Computed values

formula & case & theory & remark & result \\
\hline
V_Si near the interface of HfO$_2$-capped SiO$_2$ on Si(110) & 2.7 Å into the Si from interface 4, the lower (110) face of Si against SiO2, at a site bonded to 4 Si & HISS & one site in one model; a nearby site is lower; a lower state of another sort isn't counted; the same calculation in HSE06 missed its lab check & (0/-1) charge transition level above the Si VBM 0.93 eV \\
O vacancy near the interfaces of Hf$_{0.5}$Zr$_{0.5}$O$_2$ over SiO$_2$ on Si(001) & 2.6 Å into the amorphous SiO2 from interface 4, the lower (001) face of Si against SiO2, at a site bonded to 2 Si & hybrid DFT (HSE06) & one site in one model; includes a wider rearrangement of the stack; not converged with the cell's size; this method missed its lab check & (+2/0) charge transition level above the Si VBM 0.02 eV; separation of the Si conduction-band bottom from the +2/0 charge-state transition level, E$_{CBM}$ − ε 1.11 eV; (+2/0) charge transition level above the VBM of amorphous Hf$_{0.5}$Zr$_{0.5}$O$_2$ 3.30 eV; energy from the +2/0 transition level up to the amorphous Hf$_{0.5}$Zr$_{0.5}$O$_2$ CBM 2.00 eV; (+2/0) charge transition level above the VBM of amorphous SiO$_2$ 3.83 eV; energy from the +2/0 transition level up to the amorphous SiO$_2$ CBM 3.64 eV \\
a regular Si-Si bond with added F near the interface of Si4O5N2 on Si(001) & 0.1 Å into the amorphous Si4O5N2 from interface 2 & TASK & one site in one model; the defect moves or rebonds away from this site; includes a wider rearrangement of the stack; its depth differs with its charge; the same calculation in HSE06 missed its lab check & (0/-1) charge transition level above the Si VBM 0.45 eV \\
H-decorated V_Si near the Si$_3$N$_4$/Si(001) interface & 1.2 Å into the Si from interface 1 & TASK & one site in one model; a metastable level in HSE06; the passivant doesn't stay bonded at the defect; includes a wider rearrangement of the stack; its rebonding leaves an atom further out short of a bond; its depth differs with its charge; the same calculation in HSE06 missed its lab check & (+1/0) charge transition level above the Si VBM 0.06 eV \\
interstitial H near the Si$_2$N$_2$O/Si(001) interface & 0.8 Å into the amorphous Si2N2O from interface 1, bonded to 1 Si at charge +1, bonded to 1 Si at charge -1 & DFT (r2SCAN) & one site in one model; includes a wider rearrangement of the stack; the same calculation in HSE06 missed its lab check & (+1/0) charge transition level above the Si VBM 0.40 eV; (0/-1) charge transition level above the Si VBM 0.67 eV \\
interstitial O near the Al$_2$O$_3$/Si(001) interface & 0.5 Å into the amorphous Al2O3 from interface 2, the lower (001) face of Si against Al2O3, bonded to 2 Si at charge 0, bonded to 3 Al at charge -2 & HISS & one site in one model; includes a wider rearrangement of the stack; the defect moves or rebonds away from this site; not converged with the cell's size; its depth differs with its charge; the same calculation in HSE06 missed its lab check & (0/-2) charge transition level above the Si VBM 0.84 eV \\
O-vacancy defect near the interface between SiO$_2$ and Si(110) & 2.4 Å into the amorphous SiO2 from interface 1, at a site bonded to 2 Si & HISS & one site in one model; a metastable level in HSE06; not converged with the cell's size; the same calculation in HSE06 missed its lab check & (+2/+1) charge transition level above the Si VBM 0.60 eV \\
Si vacancy with added 3 H near the interface of HfO$_2$ on Si(001) & 3.1 Å into the Si from interface 1, the upper (001) face of Si against HfO2 & TASK & one site in one model; the same calculation in HSE06 missed its lab check & (+1/0) charge transition level above the Si VBM 0.11 eV; (0/-1) charge transition level above the Si VBM 0.88 eV \\